Computed values

1. Nb4Te3SeS4 (space group Pm): r²SCAN+D3(BJ) (remark: doubtful: it includes the strain energy of another functional's geometry) mixing energy relative to NbSeS and NbTeS in the R3m structure -5.070 meV atom⁻¹